Relaxed structures from a DFT study of Ir on Mg's site in MgZn3Se4 (P-43m)

They can include metastable forms and reference structures, such as a clean host or a free molecule. Learned potentials proposed many of the starting structures, and made any amorphous part.

A periodic cell (IrMg11Se48Zn36, charge -2, atomic moments summing to 0.8 μB), relaxed in r2SCAN:
96
Lattice="5.7376 11.4751 5.7376 5.7376 5.7376 -11.4751 -5.7376 11.4751 -5.7376" pbc="T T T"
Se 1.488 15.731 -12.965
Se 4.273 24.458 -12.924
Zn 2.883 14.317 -11.516
Mg 0.038 17.219 -11.51
Zn 2.883 20.104 -11.498
Se 4.274 9.938 -10.052
Se 1.494 12.927 -10.021
Se -1.416 15.747 -10.031
Se 4.269 15.721 -10.023
Se 1.488 18.696 -10.016
Se 4.256 21.51 -10.012
Zn 5.8 8.514 -8.703
Zn 8.44 17.124 -8.656
Zn 5.69 25.937 -8.728
Zn 2.895 11.414 -8.649
Zn 0.023 14.326 -8.616
Zn 5.718 14.293 -8.616
Zn 2.883 17.204 -8.624
Zn 0.044 20.119 -8.602
Zn 5.739 20.094 -8.626
Zn 2.875 22.989 -8.591
Se 9.717 18.656 -7.38
Se 4.299 7.202 -7.233
Se 1.484 9.989 -7.214
Se 7.211 9.999 -7.247
Se -1.421 12.937 -7.213
Se 4.251 12.899 -7.214
Se 1.487 15.745 -7.209
Se 7.134 15.665 -7.191
Se 4.27 18.678 -7.219
Se 1.48 21.518 -7.179
Se 7.176 21.511 -7.231
Se 4.276 24.489 -7.247
Zn 2.895 8.586 -5.758
Zn 8.557 20.01 -5.778
Mg 5.726 22.993 -5.784
Zn 2.864 2.881 -5.731
Mg 0.021 11.463 -5.737
Mg 5.776 11.477 -5.749
Zn 2.883 14.333 -5.738
Zn -2.768 14.36 -5.661
Zn 8.686 14.441 -5.675
Mg 5.734 17.206 -5.74
Mg 0.049 17.252 -5.73
Zn 2.889 20.086 -5.734
Se 10.152 15.947 -4.447
Se 1.503 7.18 -4.293
Se -1.438 9.982 -4.278
Se 4.292 10.014 -4.278
Se -4.17 12.883 -4.32
Se 1.489 12.939 -4.258
Se 7.222 12.971 -4.274
Se 4.267 15.739 -4.257
Se 4.33 21.464 -4.296
Se -1.378 15.797 -4.222
Se 7.188 18.648 -4.247
Se 1.48 18.732 -4.243
Zn 2.929 5.738 -2.889
Zn 0.021 8.567 -2.89
Zn -2.841 11.458 -2.887
Zn -2.835 17.241 -2.851
Zn 2.878 17.238 -2.858
Zn 8.688 17.166 -2.943
Zn 5.743 20.043 -2.864
Zn 2.902 22.867 -2.864
Zn 2.906 11.487 -2.846
Zn 5.762 14.349 -2.838
Zn 0.044 14.357 -2.835
Zn 0.031 20.175 -2.785
Zn 0.69 2.093 -2.005
Se -1.457 7.173 -1.497
Se 4.318 7.224 -1.484
Se 1.485 9.988 -1.486
Se -1.455 12.958 -1.475
Se 1.491 15.764 -1.453
Se 7.229 15.774 -1.475
Se 4.253 18.709 -1.453
Se 1.612 4.309 -1.419
Se 4.282 12.957 -1.441
Se 1.391 21.643 -1.384
Ir 0.034 0.51 -0.259
Mg 0.005 5.684 -0.035
Zn 2.884 8.587 -0.008
Mg -0.017 11.455 -0.039
Mg 0.01 17.244 0.002
Mg 5.68 17.179 0.024
Zn 2.795 20.158 -0.039
Mg 5.735 11.505 0.073
Zn 2.923 14.421 0.074
Se 1.465 7.179 1.448
Se 1.397 12.956 1.394
Se 4.241 9.989 1.474
Se 7.288 12.921 1.491
Se 4.341 15.694 1.534
Se 1.461 18.719 1.462
Zn 2.889 17.163 2.764

A periodic cell (IrMg11Se48Zn36, atomic moments summing to 2.4 μB), relaxed in r2SCAN:
96
Lattice="5.7376 11.4751 5.7376 5.7376 5.7376 -11.4751 -5.7376 11.4751 -5.7376" pbc="T T T"
Zn 0.004 14.361 -14.357
Se 1.466 15.75 -12.945
Zn 2.879 8.596 -11.47
Mg -0.002 11.476 -11.475
Zn -2.867 14.342 -11.474
Zn 2.865 14.349 -11.478
Mg 0.001 17.215 -11.472
Zn 2.864 20.082 -11.477
Se 4.27 10.011 -10.011
Se 1.469 12.948 -10.007
Se -1.47 15.746 -10.003
Se 4.269 15.749 -10.009
Se 1.469 18.685 -10.005
Se 4.268 21.483 -10.01
Zn 2.881 5.742 -8.618
Zn 0.001 8.604 -8.606
Zn 5.727 8.595 -8.621
Zn -2.881 11.479 -8.594
Zn 2.87 11.473 -8.611
Zn -0.002 14.342 -8.604
Zn 5.737 14.351 -8.605
Zn 2.867 17.211 -8.609
Zn 5.733 20.082 -8.606
Zn 2.869 22.949 -8.61
Se 4.272 7.205 -7.205
Se 1.472 10.008 -7.208
Se 7.206 9.996 -7.221
Se -1.467 12.942 -7.203
Se 4.272 12.944 -7.207
Se 1.468 15.748 -7.204
Se 7.207 15.75 -7.204
Se 4.267 18.681 -7.205
Se 1.47 21.483 -7.208
Se 7.214 21.473 -7.205
Se 4.27 24.43 -7.218
Mg 0.001 5.739 -5.74
Zn -2.882 8.623 -5.735
Zn 2.872 8.605 -5.741
Ir -5.733 11.48 -5.733
Mg 0.004 11.477 -5.737
Mg 5.749 11.478 -5.74
Zn -2.883 14.333 -5.749
Zn 2.87 14.342 -5.74
Zn 8.624 14.369 -5.741
Mg -0.002 17.215 -5.727
Mg 5.739 17.216 -5.735
Zn 2.866 20.08 -5.737
Se 1.469 7.211 -4.27
Se -1.47 10.012 -4.272
Se 4.272 10.011 -4.27
Se -4.302 12.914 -4.304
Se 1.471 12.948 -4.27
Se 7.223 12.96 -4.274
Se -1.483 15.734 -4.27
Se 4.267 15.746 -4.268
Se 10.046 15.789 -4.303
Se 1.465 18.697 -4.254
Se 7.207 18.683 -4.269
Se 4.259 21.482 -4.258
Zn 0.007 2.858 -2.86
Zn -2.868 5.736 -2.868
Zn 2.864 5.736 -2.868
Zn -0.003 8.611 -2.873
Zn 5.736 8.604 -2.869
Zn -2.881 11.47 -2.882
Zn 2.866 11.473 -2.871
Zn -0.002 14.344 -2.874
Zn 5.739 14.342 -2.872
Zn 2.865 17.211 -2.869
Zn -0.004 20.104 -2.853
Se 1.465 4.274 -1.468
Se -1.469 7.212 -1.468
Se 4.268 7.207 -1.466
Se 1.466 10.011 -1.47
Se -1.479 12.948 -1.479
Se 4.27 12.944 -1.471
Se 1.466 15.745 -1.47
Se 7.218 15.744 -1.479
Se -1.467 18.688 -1.466
Se 4.257 18.692 -1.467
Se 1.434 21.526 -1.431
Mg 0.003 5.746 0.002
Zn 2.869 8.613 -0.002
Mg 0.003 11.487 0.002
Mg 5.74 11.478 0
Zn 2.869 14.345 -0.005
Mg 0.002 17.218 0.001
Se 1.472 7.215 1.472
Se 4.271 10.012 1.468
Se 1.484 12.948 1.484
Se 7.207 12.945 1.468
Se 4.27 15.735 1.476
Se 1.47 18.686 1.469
Zn 2.87 5.738 2.87
Zn 2.888 11.47 2.887
Se 4.311 12.911 4.31

A periodic cell (IrMg11Se48Zn36, charge +2, atomic moments summing to 0.8 μB), relaxed in r2SCAN:
96
Lattice="5.7376 11.4751 5.7376 5.7376 5.7376 -11.4751 -5.7376 11.4751 -5.7376" pbc="T T T"
Zn 2.897 11.487 -14.31
Zn 0.054 14.362 -14.334
Se 1.462 15.769 -12.932
Se 4.267 24.438 -12.939
Mg 0.016 11.496 -11.503
Mg 5.738 11.517 -11.471
Zn 2.883 14.365 -11.454
Mg 5.74 17.244 -11.47
Zn 2.854 20.075 -11.477
Mg 5.736 22.955 -11.473
Zn 2.841 8.634 -11.388
Mg -0.001 17.233 -11.448
Se 4.275 10.032 -10.008
Se 1.47 12.958 -10.012
Se 7.206 12.982 -10.004
Se -1.469 15.762 -9.991
Se 4.268 15.778 -10.006
Se 1.464 18.699 -9.997
Se 7.238 18.692 -9.969
Se 4.271 21.478 -10.021
Zn -2.783 11.584 -8.68
Zn 5.668 8.615 -8.598
Zn -0.022 8.66 -8.573
Zn 2.867 11.507 -8.595
Zn 0.042 14.39 -8.611
Zn 5.71 14.357 -8.618
Zn 2.861 17.233 -8.6
Zn 8.586 17.159 -8.606
Zn 5.726 20.084 -8.604
Zn 2.871 22.954 -8.627
Zn 2.78 5.853 -8.534
Se 7.204 9.978 -7.251
Se 4.262 7.226 -7.178
Se 1.482 10.024 -7.205
Se -1.426 12.967 -7.211
Se 4.274 12.96 -7.201
Se 1.469 15.78 -7.184
Se 7.177 15.772 -7.2
Se 4.251 18.708 -7.2
Se 1.467 21.509 -7.219
Se 7.235 21.458 -7.201
Se 4.272 24.461 -7.247
Se 10.109 18.57 -7.048
Mg 5.757 11.479 -5.762
Zn -2.845 14.361 -5.815
Zn 8.569 14.358 -5.795
Zn 2.895 2.918 -5.749
Mg -0.02 5.741 -5.71
Zn -2.826 8.601 -5.674
Zn 2.866 8.649 -5.7
Mg 0.033 11.496 -5.732
Zn 2.865 14.357 -5.742
Mg -0.021 17.224 -5.711
Mg 5.701 17.239 -5.734
Zn 2.844 20.104 -5.749
Se -4.375 12.832 -4.4
Se 1.468 7.217 -4.268
Se -1.441 10.022 -4.269
Se 4.287 10.04 -4.266
Se 1.479 12.962 -4.266
Se 7.228 12.979 -4.285
Se -1.508 15.718 -4.268
Se 4.252 15.769 -4.267
Se 10.002 15.906 -4.302
Se 7.157 18.715 -4.256
Se 4.267 21.506 -4.285
Se 1.454 18.723 -4.235
Zn 0.072 2.874 -2.864
Zn 2.878 5.768 -2.866
Zn 5.728 8.618 -2.867
Zn -2.846 11.414 -2.857
Zn 2.878 11.497 -2.87
Zn 0 14.34 -2.878
Zn 5.721 14.364 -2.89
Zn 2.848 17.216 -2.861
Zn -0.052 20.102 -2.883
Zn 0.033 8.623 -2.848
Se 1.462 4.292 -1.458
Se -1.463 7.244 -1.464
Se 4.271 7.223 -1.457
Se 1.475 10.041 -1.461
Se -1.499 12.946 -1.499
Se 4.277 12.969 -1.477
Se 1.456 15.741 -1.459
Se 7.195 15.762 -1.472
Se 4.243 18.703 -1.458
Se 1.483 21.619 -1.438
Zn 2.861 8.622 -0.014
Mg 5.738 11.499 -0.024
Zn 2.871 14.346 -0.003
Ir 0.011 22.865 0
Se 7.216 12.967 1.443
Se 4.274 10.04 1.465
Se 4.273 15.709 1.517
Se 1.474 18.689 1.473
Zn 2.848 5.757 2.849

A periodic cell (IrMg5Se24Zn18, charge -1, atomic moments summing to 1.6 μB), relaxed in r2SCAN with forces of up to 0.25 eV/Å left:
48
Lattice="-5.7376 -5.7376 5.7376 -5.7376 5.7376 5.7376 -5.7376 0 -11.4751" pbc="T T T"
Ir -5.757 0.008 -11.101
Se -7.214 1.514 -7.221
Zn -8.57 -2.771 -5.764
Zn -8.648 2.939 -5.777
Mg -11.524 0.042 -5.686
Mg -5.72 0.077 -5.741
Se -9.924 -4.172 -4.327
Se -7.183 -1.381 -4.26
Se -10.013 1.522 -4.261
Se -12.973 -1.437 -4.209
Zn -11.437 -2.877 -2.916
Zn -8.619 0.055 -2.854
Zn -11.535 2.961 -2.942
Zn -5.772 -2.82 -2.847
Zn -14.406 -0.007 -2.757
Zn -2.83 0.066 -2.747
Se -10.005 -1.437 -1.453
Se -12.935 1.516 -1.464
Se -10.029 4.32 -1.494
Se -7.214 -4.243 -1.439
Se -4.318 -1.424 -1.43
Se -7.231 1.514 -1.428
Se -15.867 -1.327 -1.309
Zn -8.612 -2.827 0.035
Mg -11.5 0.029 -0.001
Zn -8.66 2.92 0.017
Mg -5.764 0.047 0.07
Se -1.634 -1.509 1.444
Se -9.992 -4.237 1.518
Se -12.944 -1.453 1.482
Se -7.211 -1.456 1.53
Se -10.045 1.5 1.49
Se -4.307 1.542 1.527
Se -7.264 4.291 1.53
Zn -14.356 0.06 2.833
Zn -11.481 -2.838 2.898
Zn -8.633 0.026 2.896
Zn -2.906 0.026 2.871
Zn -5.796 -2.917 2.993
Zn -5.74 2.968 2.979
Se -10.011 -1.452 4.316
Se -4.323 -1.417 4.301
Se -7.255 1.504 4.302
Se -7.123 -4.354 4.457
Zn -8.564 -2.885 5.768
Mg -11.521 -0.015 5.781
Zn -8.744 2.821 5.761
Se -10.09 1.436 7.28

A periodic cell (IrMg5Se24Zn18, charge +3), relaxed in HSE06 with forces of up to 0.23 eV/Å left:
48
Lattice="-5.7376 -5.7376 5.7376 -5.7376 5.7376 5.7376 -5.7376 0 -11.4751" pbc="T T T"
Zn -8.647 0.127 -8.56
Se -7.23 1.505 -7.162
Zn -8.532 -2.805 -5.845
Mg -5.758 0.009 -5.678
Zn -8.57 2.852 -5.601
Se -10.109 -4.36 -4.377
Se -7.24 -1.506 -4.267
Se -10.007 1.438 -4.274
Se -12.968 -1.449 -4.237
Zn -2.944 -0.127 -2.937
Zn -11.563 -2.816 -2.802
Zn -8.589 -0.02 -2.849
Zn -11.332 2.848 -2.838
Zn -5.732 2.834 -2.841
Se -7.226 -4.281 -1.512
Se -9.986 -1.524 -1.495
Se -4.326 -1.455 -1.463
Se -12.902 1.504 -1.507
Se -7.217 1.461 -1.466
Se -15.853 -1.335 -1.355
Se -10.023 4.303 -1.433
Zn -8.603 -2.921 -0.005
Mg -11.421 -0.001 -0.037
Mg -5.789 0.001 0.03
Zn -8.605 2.851 -0.004
Se -1.368 -1.344 1.357
Se -7.188 4.302 1.427
Se -9.982 -4.278 1.504
Se -12.884 -1.456 1.456
Se -7.222 -1.523 1.487
Se -9.991 1.46 1.458
Se -4.31 1.505 1.502
Zn -5.641 -2.809 2.789
Zn -8.619 -0.02 2.842
Zn -11.476 2.833 2.833
Zn -5.876 2.851 2.834
Zn -14.262 -0.132 2.931
Se -4.242 -1.449 4.233
Se -9.969 -1.505 4.26
Se -7.203 1.438 4.268
Se -7.101 -4.358 4.369
Zn -8.64 2.852 5.593
Ir -5.745 -5.705 5.741
Mg -11.452 0.006 5.674
Mg -5.738 -0.012 5.736
Zn -8.675 -2.808 5.836
Se -9.979 1.505 7.156
Zn -8.56 0.129 8.551

A periodic cell (IrMg5Se24Zn18, charge +2, net moment 1 μB), relaxed in HSE06:
48
Lattice="-5.7376 -5.7376 5.7376 -5.7376 5.7376 5.7376 -5.7376 0 -11.4751" pbc="T T T"
Zn -8.692 0.105 -8.519
Se -7.233 1.499 -7.158
Zn -8.59 -2.873 -5.815
Mg -5.763 0.006 -5.68
Zn -8.582 2.9 -5.652
Se -10.137 -4.408 -4.403
Se -12.93 -1.472 -4.277
Se -7.26 -1.512 -4.283
Se -10.018 1.489 -4.28
Zn -11.538 -2.883 -2.852
Zn -2.907 -0.093 -2.894
Zn -8.613 -0.008 -2.872
Zn -11.397 2.909 -2.862
Zn -5.726 2.843 -2.84
Se -7.236 -4.283 -1.511
Se -10.004 -1.527 -1.509
Se -4.332 -1.453 -1.469
Se -15.732 -1.313 -1.461
Se -12.901 1.506 -1.514
Se -7.218 1.452 -1.467
Se -10.021 4.304 -1.431
Zn -8.608 -2.9 -0.002
Mg -11.431 -0.001 -0.045
Mg -5.787 -0.005 0.04
Zn -8.606 2.852 -0.003
Se -7.194 4.305 1.429
Se -9.981 -4.283 1.507
Se -12.884 -1.451 1.464
Se -7.213 -1.53 1.508
Se -1.477 -1.297 1.452
Se -9.995 1.452 1.462
Se -4.318 1.502 1.507
Zn -5.676 -2.883 2.849
Zn -11.489 2.841 2.834
Zn -14.308 -0.095 2.891
Zn -8.603 -0.008 2.868
Zn -5.818 2.907 2.855
Se -9.96 -1.508 4.279
Se -4.284 -1.471 4.272
Se -7.198 1.49 4.276
Se -7.089 -4.405 4.406
Zn -8.629 2.905 5.649
Mg -11.454 0.01 5.679
Mg -5.739 0.017 5.735
Ir -5.735 5.628 5.729
Zn -8.63 -2.871 5.811
Se -9.978 1.502 7.157
Zn -8.52 0.102 8.511

A periodic cell (IrMg5Se24Zn18, charge +1, net moment 2 μB), relaxed in HSE06 with forces of up to 0.12 eV/Å left:
48
Lattice="-5.7376 -5.7376 5.7376 -5.7376 5.7376 5.7376 -5.7376 0 -11.4751" pbc="T T T"
Se -7.252 1.508 -7.168
Zn -8.614 -2.928 -5.769
Mg -5.786 0.001 -5.718
Zn -8.62 2.947 -5.696
Se -10.032 -4.437 -4.291
Se -12.922 -1.5 -4.288
Se -7.253 -1.509 -4.287
Se -10.022 1.502 -4.291
Zn -11.495 -2.922 -2.874
Zn -2.93 -0.072 -2.936
Zn -8.621 0 -2.889
Zn -14.267 0.064 -2.943
Zn -11.432 2.946 -2.895
Zn -5.726 2.852 -2.854
Se -7.191 -4.276 -1.462
Se -10.008 -1.508 -1.508
Se -4.318 -1.45 -1.471
Se -15.76 -1.284 -1.451
Se -7.212 1.449 -1.475
Se -12.896 1.505 -1.515
Se -10.016 4.29 -1.43
Zn -8.606 -2.88 -0.003
Mg -11.441 0.003 -0.04
Mg -5.773 -0.001 0.034
Zn -8.604 2.845 -0.004
Se -1.446 -1.274 1.44
Se -7.194 4.29 1.424
Se -10.019 -4.277 1.457
Se -7.203 -1.512 1.506
Se -12.892 -1.449 1.465
Se -9.998 1.45 1.469
Se -4.315 1.502 1.505
Zn -11.485 2.851 2.847
Zn -5.713 -2.923 2.868
Zn -14.279 -0.071 2.929
Zn -8.591 0 2.883
Zn -2.943 0.065 2.935
Zn -5.774 2.943 2.884
Se -7.183 -4.437 4.29
Se -9.961 -1.506 4.282
Se -4.288 -1.5 4.282
Se -7.186 1.501 4.283
Ir -5.734 -5.726 5.732
Mg -11.425 0.003 5.716
Mg -5.737 0.007 5.735
Zn -8.585 2.949 5.686
Zn -8.596 -2.926 5.761
Se -9.954 1.511 7.163

A periodic cell (IrMg5Se24Zn18, net moment 3 μB), relaxed in HSE06:
48
Lattice="-5.7376 -5.7376 5.7376 -5.7376 5.7376 5.7376 -5.7376 0 -11.4751" pbc="T T T"
Se -7.209 1.478 -7.201
Zn -8.616 -2.878 -5.751
Mg -5.744 0.006 -5.734
Zn -8.618 2.884 -5.733
Se -10.043 -4.302 -4.311
Se -7.21 -1.474 -4.278
Se -10.01 1.465 -4.277
Zn -11.481 -2.88 -2.883
Zn -8.604 -0.004 -2.871
Zn -2.856 -0.007 -2.859
Zn -11.464 2.885 -2.885
Zn -5.735 2.868 -2.871
Se -7.209 -4.275 -1.479
Se -10.01 -1.475 -1.476
Se -4.277 -1.46 -1.465
Se -12.936 1.478 -1.48
Se -7.201 1.464 -1.466
Se -10.013 4.281 -1.464
Zn -8.605 -2.872 -0.004
Mg -11.474 0.003 -0.016
Mg -5.737 0.003 0.01
Zn -8.604 2.872 -0.004
Se -1.432 -1.427 1.429
Se -10 -4.275 1.472
Se -12.933 -1.46 1.459
Se -7.201 -1.476 1.471
Se -10.009 1.464 1.459
Se -4.273 1.478 1.474
Se -7.197 4.28 1.458
Zn -5.727 -2.88 2.876
Zn -14.353 -0.007 2.852
Zn -8.606 -0.003 2.865
Zn -2.856 0.008 2.857
Zn -11.474 2.868 2.864
Zn -5.744 2.884 2.878
Se -7.167 -4.302 4.303
Se -10 -1.473 4.272
Se -4.264 -1.46 4.261
Se -7.199 1.465 4.27
Ir -5.736 -5.733 5.734
Zn -8.593 -2.879 5.742
Mg -11.467 0.007 5.729
Mg -5.737 -0.004 5.735
Zn -8.591 2.884 5.726
Se -7.209 -1.461 7.208
Se -10 1.478 7.194
Zn -8.616 0.008 8.611
Se -10.041 -1.427 10.04

A periodic cell (IrMg5Se24Zn18, charge -1, net moment 2 μB), relaxed in HSE06:
48
Lattice="-5.7376 -5.7376 5.7376 -5.7376 5.7376 5.7376 -5.7376 0 -11.4751" pbc="T T T"
Se -7.253 1.478 -7.215
Mg -5.782 -0.002 -5.783
Zn -8.674 2.931 -5.78
Zn -8.628 -2.937 -5.725
Se -7.204 -1.477 -4.281
Se -10.016 1.468 -4.29
Se -9.922 -4.34 -4.187
Zn -11.457 -2.932 -2.895
Zn -5.741 -2.872 -2.86
Zn -8.614 -0.004 -2.89
Zn -2.928 -0.039 -2.939
Zn -11.51 2.928 -2.946
Zn -14.37 -0.053 -2.826
Se -10.016 -1.464 -1.477
Se -4.282 -1.473 -1.461
Se -12.926 1.475 -1.501
Se -7.196 1.452 -1.478
Se -10.015 4.249 -1.456
Se -7.163 -4.274 -1.414
Zn -8.604 -2.852 -0.004
Mg -11.484 0.01 -0.018
Mg -5.727 0.009 0.013
Zn -8.605 2.848 -0.004
Se -10.047 -4.274 1.408
Se -1.353 -1.329 1.352
Se -12.929 -1.473 1.455
Se -7.194 -1.465 1.471
Se -10.013 1.453 1.471
Se -4.283 1.476 1.494
Se -7.196 4.249 1.45
Zn -2.841 -0.054 2.82
Zn -11.469 -2.873 2.853
Zn -5.753 -2.934 2.89
Zn -14.283 -0.041 2.933
Zn -8.596 -0.004 2.883
Zn -5.701 2.927 2.938
Se -7.286 -4.341 4.182
Se -10.006 -1.477 4.275
Se -4.269 -1.502 4.269
Se -7.194 1.467 4.283
Ir -5.734 -5.409 5.734
Zn -8.581 -2.936 5.718
Mg -5.736 -0.027 5.735
Mg -11.429 -0.002 5.778
Zn -8.534 2.933 5.771
Se -7.204 -1.501 7.201
Se -9.956 1.48 7.207
Se -10.119 -1.332 10.116

A periodic cell (IrMg5Se24Zn18, charge -2, net moment 1 μB), relaxed in HSE06:
48
Lattice="-5.7376 -5.7376 5.7376 -5.7376 5.7376 5.7376 -5.7376 0 -11.4751" pbc="T T T"
Se -7.22 1.521 -7.276
Se -9.874 -1.413 -7.197
Mg -5.781 0.039 -5.816
Zn -8.663 2.952 -5.826
Zn -8.529 -2.853 -5.702
Se -9.905 -4.338 -4.337
Se -10.019 1.495 -4.33
Se -7.147 -1.421 -4.243
Zn -11.398 -2.951 -2.987
Zn -11.528 2.971 -3.004
Zn -14.293 -0.1 -2.909
Zn -3.043 -0.083 -2.911
Zn -8.626 0.039 -2.9
Zn -5.766 -2.896 -2.821
Se -10.022 -1.458 -1.525
Se -12.907 1.499 -1.543
Se -7.215 1.49 -1.482
Se -10.026 4.27 -1.488
Se -7.239 -4.263 -1.415
Se -4.349 -1.504 -1.404
Mg -11.483 0.023 -0.057
Zn -8.594 -2.753 0.048
Zn -8.627 2.876 -0.004
Mg -5.828 -0.01 0.063
Se -1.302 -1.254 1.269
Se -10.08 -4.242 1.393
Se -12.933 -1.455 1.429
Se -7.188 -1.495 1.536
Se -10.047 1.478 1.46
Se -4.331 1.486 1.497
Se -7.24 4.267 1.477
Zn -2.791 -0.02 2.741
Zn -8.595 -0.026 2.819
Zn -11.47 -2.838 2.857
Zn -14.325 -0.005 2.871
Zn -5.718 2.937 2.955
Zn -5.046 -3.647 3.732
Se -7.492 -4.279 4.093
Se -10.07 -1.404 4.292
Se -7.229 1.485 4.273
Ir -5.706 -5.242 5.47
Zn -8.666 -2.931 5.699
Mg -5.727 -0.018 5.67
Mg -11.487 0.064 5.827
Zn -8.52 2.964 5.805
Se -7.162 -1.537 7.122
Se -9.91 1.471 7.224
Se -10.085 -1.3 10.065

A periodic cell (IrMg5Se24Zn18, charge -3), relaxed in HSE06:
48
Lattice="-5.7376 -5.7376 5.7376 -5.7376 5.7376 5.7376 -5.7376 0 -11.4751" pbc="T T T"
Se -7.188 1.474 -7.287
Se -9.88 -1.434 -7.23
Zn -8.647 2.901 -5.867
Mg -5.761 0.024 -5.801
Zn -8.595 -2.873 -5.68
Se -10.022 -4.311 -4.347
Se -10.02 1.485 -4.328
Se -7.166 -1.419 -4.239
Zn -11.396 -2.91 -2.956
Zn -11.55 2.967 -3.011
Zn -8.629 0.053 -2.887
Zn -5.776 -2.877 -2.809
Zn -2.972 0.004 -2.84
Se -10.029 -1.407 -1.482
Se -12.928 1.509 -1.53
Se -7.213 1.505 -1.471
Se -10.022 4.271 -1.497
Se -7.259 -4.24 -1.406
Se -4.329 -1.497 -1.42
Mg -5.822 -0.031 0.047
Mg -11.511 0.051 -0.031
Zn -8.621 2.911 0.009
Zn -8.613 -2.739 0.061
Se -10.087 -4.226 1.411
Se -12.983 -1.434 1.421
Se -7.196 -1.488 1.541
Se -4.319 1.443 1.468
Se -10.051 1.502 1.467
Se -7.235 4.286 1.504
Zn -2.758 -0.053 2.708
Zn -11.501 -2.802 2.841
Zn -8.605 -0.019 2.825
Zn -14.391 0.07 2.832
Zn -5.689 2.891 2.926
Zn -4.989 -3.749 3.759
Se -7.45 -4.266 4.239
Se -10.112 -1.369 4.28
Se -7.221 1.471 4.26
Ir -5.616 -5.405 5.405
Zn -8.688 -2.893 5.704
Mg -5.709 -0.038 5.652
Mg -11.506 0.087 5.836
Zn -8.495 2.963 5.794
Se -6.995 4.484 6.958
Se -7.153 -1.521 7.12
Se -9.896 1.476 7.192
Zn -8.567 -0.108 8.565
Se -10.045 -1.391 10.012

A periodic cell (IrMg5Se24Zn18, charge +3), relaxed in DD-RSH-CAM:
48
Lattice="-5.7376 -5.7376 5.7376 -5.7376 5.7376 5.7376 -5.7376 0 -11.4751" pbc="T T T"
Zn -8.649 0.129 -8.559
Se -7.227 1.497 -7.153
Zn -8.529 -2.808 -5.847
Mg -5.758 0.011 -5.677
Zn -8.571 2.852 -5.597
Se -10.129 -4.377 -4.396
Se -7.233 -1.499 -4.276
Se -10.017 1.43 -4.283
Se -12.963 -1.445 -4.245
Zn -2.944 -0.128 -2.936
Zn -8.593 -0.021 -2.853
Zn -11.569 -2.815 -2.799
Zn -11.331 2.849 -2.836
Zn -5.732 2.836 -2.843
Se -7.219 -4.286 -1.507
Se -9.993 -1.518 -1.489
Se -4.331 -1.447 -1.456
Se -12.893 1.495 -1.5
Se -7.214 1.455 -1.461
Se -10.032 4.313 -1.428
Se -15.87 -1.316 -1.338
Zn -8.603 -2.919 -0.005
Mg -11.416 0 -0.035
Mg -5.793 0 0.029
Zn -8.604 2.857 -0.005
Se -1.351 -1.328 1.344
Se -12.879 -1.447 1.448
Se -7.178 4.311 1.422
Se -9.989 -4.284 1.5
Se -7.215 -1.518 1.481
Se -9.993 1.455 1.454
Se -4.319 1.496 1.494
Zn -5.637 -2.811 2.787
Zn -8.615 -0.022 2.846
Zn -11.476 2.836 2.834
Zn -5.877 2.852 2.832
Zn -14.264 -0.13 2.929
Se -4.247 -1.447 4.24
Se -9.975 -1.5 4.268
Se -7.193 1.431 4.276
Se -7.079 -4.374 4.386
Zn -8.64 2.851 5.588
Ir -5.745 -5.707 5.741
Mg -11.451 0.009 5.67
Mg -5.737 -0.02 5.734
Zn -8.678 -2.811 5.839
Se -9.983 1.497 7.148
Zn -8.56 0.131 8.551

A periodic cell (IrMg5Se24Zn18, charge +2, net moment 1 μB), relaxed in DD-RSH-CAM:
48
Lattice="-5.7376 -5.7376 5.7376 -5.7376 5.7376 5.7376 -5.7376 0 -11.4751" pbc="T T T"
Zn -8.698 0.111 -8.512
Se -7.225 1.49 -7.148
Zn -8.589 -2.876 -5.816
Mg -5.763 0.005 -5.676
Zn -8.582 2.901 -5.654
Se -10.147 -4.42 -4.413
Se -12.921 -1.468 -4.286
Se -7.255 -1.506 -4.289
Se -10.026 1.485 -4.288
Zn -11.54 -2.885 -2.851
Zn -2.906 -0.093 -2.893
Zn -8.615 -0.005 -2.873
Zn -11.399 2.911 -2.861
Zn -5.727 2.845 -2.84
Se -7.229 -4.288 -1.506
Se -10.009 -1.521 -1.505
Se -4.34 -1.444 -1.461
Se -15.732 -1.304 -1.462
Se -7.213 1.446 -1.461
Se -12.891 1.496 -1.507
Se -10.03 4.313 -1.423
Zn -8.608 -2.899 -0.002
Mg -11.427 -0.002 -0.045
Mg -5.791 -0.007 0.04
Zn -8.606 2.855 -0.002
Se -7.186 4.314 1.421
Se -9.988 -4.288 1.502
Se -7.207 -1.524 1.504
Se -12.877 -1.442 1.456
Se -1.476 -1.287 1.452
Se -10.001 1.447 1.456
Se -4.327 1.493 1.499
Zn -5.675 -2.885 2.849
Zn -11.488 2.843 2.834
Zn -14.309 -0.095 2.89
Zn -8.601 -0.005 2.869
Zn -5.816 2.909 2.854
Se -9.965 -1.502 4.285
Se -4.293 -1.467 4.28
Se -7.19 1.485 4.284
Se -7.079 -4.418 4.417
Mg -11.453 0.009 5.676
Mg -5.739 0.017 5.735
Zn -8.629 2.906 5.65
Ir -5.736 5.619 5.729
Zn -8.631 -2.874 5.812
Se -9.986 1.493 7.147
Zn -8.514 0.106 8.505
